## Br/W(110) with 4.7 Br atoms nm⁻² adsorbed on the originally clean surface, removal of one surface atom as WBr4(g), cell area 0.85 nm²
rev-vdW-DF2//r²SCAN+rVV10 results
remark: not checked against measurements; an upper bound
E_rem, lowest value among the sites found, any ligands sourced from the surface: 10.52 eV

## Si3N4 (amorphous, surface NH2: 4.3 nm⁻², surface NH: 4.3 nm⁻²), band of the N-H stretch of NH bonded to two Si (one mode per cell) at the reacting site before the step N-H* + SiMe3(NMe2) → N-SiMe3* + HNMe2, simulation cell of 1.2 nm²
PBEsol results
remark: one small patch, and a learned potential made the glass
average length of the stretching bonds: 1.020 Å

## first TS of the aqueous TaO(OH)2-OTaO(OH)2 + HF reaction (Ta-O bond breaking, cluster model of Ta2O5), 2 further explicit waters, etchant at 1 mol/L, a path on which the metal first binds the new group; at this point: Ta-F forms and H transfer
ωB97M-V/SMD//B3LYP-D4 results
Ta–O(leaving group) Wiberg bond index: 0.90
intrinsic atomic orbital partial charge on the central tantalum atom: 1.99 e
IAO-derived partial atomic charge on the O being displaced: -0.82 e
Wiberg index of the developing Ta···F bond: 0.10

## single S atom on free-standing single-layer 1H-WSe2 with a monovacancy in the upper Se plane
transition-state theory on r²SCAN+rVV10 results
remark: not checked against measurements; bonds of the sheet break open; the atom probably desorbs more easily than it passes; rough, by a factor of ten or more; no tunnelling
log10 of the hopping rate through the sheet in s⁻¹ from the landing site of a guest approaching from above, 25 °C: -108.6
log10 of the prefactor for crossing the barrier through the sheet in s⁻¹ (from where it lands from above, 25 °C): 13.1
log10 of the hopping rate through the sheet in s⁻¹ from the landing site of a guest approaching from above, 400 °C: -40.8
log10 of the prefactor for crossing the barrier through the sheet in s⁻¹ (from where it lands from above, 400 °C): 13.1

## fragmentation of surface-bound Al(CH3)2Cl into surface-bound Al(CH3)Cl and CH3 on IrAl(110) with Al/Ir termination and a pre-existing Ir adlayer of 15.6 atoms nm⁻², A = 1.02 nm²
optB88-vdW//rev-vdW-DF2 results
remark: the same calculation in rev-vdW-DF2 missed its lab check on clean surfaces' barriers; further bonds break past the saddle
apparent activation energy relative to the gas-phase reactant: -2.31 eV

## oxidation of the Ge–Si bond in GeH(SiH3)(OH)-SiH3 (a cluster model of SiGe) by aqueous H2O2 in the presence of F⁻, nonconcerted oxidation, 3 additional explicit H₂O, 1 M preformed etchant complex
LC-ωPBE-D3(BJ)/SMD//B3LYP-D4 results
remark: this method missed its lab check; the change with temperature is unreliable; ωB97M-V's barriers for Ge and SiGe are far above those from measured etch rates
log10(k_Eyring/s⁻¹) per bond at 80 °C with 1 mol/L pre-associated etchant: -6.6

## monoclinic HfO2, Os substitutional on Hf, charge -1, spin 1/2, about C1 symmetry, nucleus: O with 1 Os at 2.01 Å and 2 Hf at 2.03 to 2.07 Å, 2.01 Å from the atom with the most spin
r²SCAN on HSE06 geometries results
remark: in a test radical the isotropic part was over 25% off the all-electron value
isotropic hyperfine parameter a for ¹⁷O: -3.69 MHz
electron–nuclear dipolar coupling constant T for ¹⁷O (A∥ = A_iso + 2T): -5.22 MHz

## the reaction SiHCl3* → SiHCl2* + Cl* on Ni/Si-terminated NiSi(111) precovered with 1.9 (EtCp) per nm², 1.54 nm² cell
rev-vdW-DF2 results
remark: this method missed its lab check on clean surfaces' barriers; the layer rearranges into a higher form than its reference, and a lower one may exist
energy barrier for the surface reaction from the adsorbed initial state: 1.07 eV
reverse reaction barrier with respect to separately adsorbed products: 2.55 eV
apparent activation energy relative to the gas-phase reactant: 0.54 eV

## amorphous phase of In-Ga-Zn-O with 2:1:3 cation stoichiometry, O atom (of those within 4 Å) whose 1s level changes most at an O vacancy holding one H (charge +1)
LAK ΔSCF on r²SCAN geometries results
remark: not checked against measurements; a learned potential made the glass; without the cell's charged background, about 0.2 eV higher per unit of positive charge; some sites include a lasting rearrangement of the glass
mean O 1s binding energy of 21 sites minus that of all O atoms in the defect-free film: 0.10 eV
O 1s core-level binding energy shift relative to the O average in the defect-free film (minimum over 21 sites): -0.77 eV
O 1s binding energy minus its mean over O atoms in the defect-free film, highest of 21 sites: 0.75 eV

## amorphous phase of In-Ga-Zn-O with 5:1:3 cation stoichiometry, O atom (bonded to 1 In, 1 Ga and 2 Zn at 1.90 to 2.22 Å), sample 6, generated by quenching, no defect introduced
HSE06 on r²SCAN geometries results
remark: such values missed their lab check; a learned potential made the glass
C_Q(¹⁷O): 2.37 MHz

## m-ZrO2, Ru substitutional on Zr, charge +1, spin 3/2, about C1 symmetry, nucleus: Zr with 7 O at 2.04 to 2.25 Å, 3.2 Å from the atom with the most spin
r²SCAN on HSE06 geometries results
Voronoi atomic spin population ρ: 0.003 electrons

## initially bare Mo(100), then modified (added Cl: 5.1 per nm²), recoil ejection of Cl from the surface, kick along the outward normal to the Cl atom, which has 2 Cl-Mo bonds to the surface and is outermost, 0.79 nm² cell at 0 K
RPBE on r²SCAN geometries results
remark: the same calculation in r2SCAN missed its lab check on differences between elements' cohesive energies
energy cost of removing a neutral chlorine atom with all atomic positions fixed: 4.17 eV

## reaction Ru(CH2CHCHCH2)(PhEt)* → Ru(CH2CHCHCH)(PhEt)* + H* on Ru(10-11), PhEt: ethylbenzene
optB88-vdW//rev-vdW-DF2 results
remark: the same calculation in rev-vdW-DF2 missed its lab check; an adsorbate's ring lies on the surface, and has nearly left its metal
energy barrier for the surface reaction from the adsorbed initial state: 0.40 eV

## CCCHO adsorbed on the Ir(100) surface
rev-vdW-DF2 results
q_ads (Bader): -0.89 e
work function shift on adsorption at 1 adsorbate per 1.19 nm²: -0.28 eV
upper end of the adsorbate's harmonic vibrational spectrum: 3030 cm-1

## Ti(CH3)Cl3 on Al-terminated γ-TiAl(110) with 8.8 H nm⁻² preadsorbed, A = 1.37 nm²
rev-vdW-DF2 results
longest titanium-chlorine bond length in the adsorbate: 2.50 Å

## H-terminated Si(100)-(2×1) (one H per dimer atom), band of the skeletal bend at Si bonded to C, two O and Si (mixed with the Si-Si stretch of Si bonded to C, two O and Si; the highest in wavenumber of 3 such; one mode per cell) at the reacting site after the step Si-H* + SiPh(OMe)3 → Si-SiPh(OMe)2* + MeOH, simulation cell of 1.2 nm²
PBEsol results
remark: not checked against measurements; the product may have lower forms
out-of-plane IR intensity per cell: 48 km/mol